formula & space group & method & result & measured \\
\hline
MoAlB MAB phase & - & DFT (r2SCAN) & D$_{calc}$ 6.41 g/cm^3; decomposition energy (negative if stable) -44 meV atom⁻¹; cohesive energy 5.62 eV atom⁻¹; DOS at E$_F$ 0.22 per eV per atom & density = 6.373 g/cm³ \\
tetragonal ZrFe$_4$Co$_6$Cu & P4/mmm & DFT (PBE) & D$_{calc}$ 8.29 g/cm^3; decomposition energy (negative if stable) 46 meV atom⁻¹; cohesive energy 5.04 eV atom⁻¹; DOS at E$_F$ 0.36 per eV per atom & - \\
orthorhombic LaPt$_2$Si & Cmcm & DFT (r2SCAN) & D$_{calc}$ 11.57 g/cm^3; decomposition energy (negative if stable) -30 meV atom⁻¹; cohesive energy 6.22 eV atom⁻¹; DOS at E$_F$ 0.57 per eV per atom & - \\
AgNiPdF5 & Pm & r²SCAN+U & D$_{calc}$ 5.66 g/cm^3 & - \\
Pt3BrCl5 & Cm & r²SCAN+rVV10 & D$_{calc}$ 6.64 g/cm^3; cohesive energy 3.42 eV atom⁻¹ & - \\
tetragonal La$_6$Co$_{13}$In & I4/mcm & DFT (r2SCAN) & D$_{calc}$ 7.46 g/cm^3; decomposition energy (negative if stable) 18 meV atom⁻¹; cohesive energy 4.46 eV atom⁻¹; DOS at E$_F$ 0.68 per eV per atom & - \\
tetragonal Cu$_2$Be$_3$S$_5$ & I$\bar{4}$m2 & DFT (PBE) & D$_{calc}$ 3.32 g/cm^3; decomposition energy (negative if stable) 32 meV atom⁻¹; cohesive energy 4.05 eV atom⁻¹; DOS at E$_F$ 0.39 per eV per atom & - \\
Pt2Al & Pnma & DFT (r2SCAN) & D$_{calc}$ 15.82 g/cm^3; decomposition energy (negative if stable) -11 meV atom⁻¹; cohesive energy 5.89 eV atom⁻¹; DOS at E$_F$ 0.36 per eV per atom & - \\
monoclinic NiMn$_2$Cl$_6$ & P2/m & r²SCAN+U & D$_{calc}$ 3.25 g/cm^3; decomposition energy (negative if stable) 38 meV atom⁻¹ & - \\
tetragonal MgNiSb & P4/nmm & r²SCAN+rVV10 & D$_{calc}$ 6.27 g/cm^3; decomposition energy (negative if stable) 56 meV atom⁻¹; cohesive energy 3.55 eV atom⁻¹; DOS at E$_F$ 0.44 per eV per atom & - \\
LaZnNS & P3m1 & r²SCAN+rVV10 & D$_{calc}$ 5.37 g/cm^3; cohesive energy 4.83 eV atom⁻¹ & - \\
YMgCu4 & F-43m & DFT (r2SCAN) & D$_{calc}$ 6.62 g/cm^3; decomposition energy (negative if stable) -38 meV atom⁻¹; cohesive energy 3.79 eV atom⁻¹; DOS at E$_F$ 0.39 per eV per atom & - \\
tetragonal LaBeSiSb & P4/nmm & r²SCAN+rVV10 & D$_{calc}$ 5.66 g/cm^3; cohesive energy 4.51 eV atom⁻¹; DOS at E$_F$ 0.263 per eV per atom & - \\
scheelite-type KRuO$_4$ & - & DFT (r2SCAN) & D$_{calc}$ 3.37 g/cm^3; decomposition energy (negative if stable) -17 meV atom⁻¹; cohesive energy 4.31 eV atom⁻¹ & density = 3.32 g/cm³ \\
orthorhombic BeFe$_2$O$_4$ & Pnma & r²SCAN+U & D$_{calc}$ 4.64 g/cm^3; decomposition energy (negative if stable) 29 meV atom⁻¹ & - \\
cubic Tb$_2$NH$_3$ & Pn$\bar{3}$m & DFT (PBE) & D$_{calc}$ 7.29 g/cm^3; decomposition energy (negative if stable) 151 meV atom⁻¹; DOS at E$_F$ 0.02 per eV per atom & - \\
trigonal La$_4$C & P3m1 & DFT (r2SCAN) & D$_{calc}$ 5.94 g/cm^3; cohesive energy 4.77 eV atom⁻¹; DOS at E$_F$ 1.05 per eV per atom & - \\
hexagonal LaPtAs & P6$_3$/mmc & r²SCANh & D$_{calc}$ 10.09 g/cm^3 & - \\
orthorhombic Be$_7$BP$_3$ & Amm2 & DFT (r2SCAN) & D$_{calc}$ 2.28 g/cm^3; cohesive energy 4.12 eV atom⁻¹; DOS at E$_F$ 0.009 per eV per atom & - \\
hexagonal Ag$_2$Se & P6$_2$22 & DFT (r2SCAN) & D$_{calc}$ 8.57 g/cm^3; decomposition energy (negative if stable) 100 meV atom⁻¹; cohesive energy 2.79 eV atom⁻¹; DOS at E$_F$ 0.18 per eV per atom & Ag2Se (P212121): density = 8 g/cm³, cohesive energy = 2.91 eV per atom (heats of formation) \\
rhombohedral TlOCl & R$\bar{3}$m & rev-vdW-DF2 & D$_{calc}$ 7.33 g/cm^3; decomposition energy (negative if stable) 15 meV atom⁻¹ & - \\
YNi2Ge2 & I4/mmm & r²SCAN+rVV10 & D$_{calc}$ 7.42 g/cm^3; decomposition energy (negative if stable) -45 meV atom⁻¹; cohesive energy 5.19 eV atom⁻¹; DOS at E$_F$ 0.60 per eV per atom & - \\
rhombohedral ordered PbTe$_{0.5}$Se$_{0.5}$ & R$\bar{3}$m & r²SCAN+rVV10 & D$_{calc}$ 8.20 g/cm^3; decomposition energy (negative if stable) 8 meV atom⁻¹; cohesive energy 3.42 eV atom⁻¹ & - \\
Ca3Mn2O7 & Cmc21 & DFT (r2SCAN) & D$_{calc}$ 4.30 g/cm^3; decomposition energy (negative if stable) 2 meV atom⁻¹; cohesive energy 5.45 eV atom⁻¹ & - \\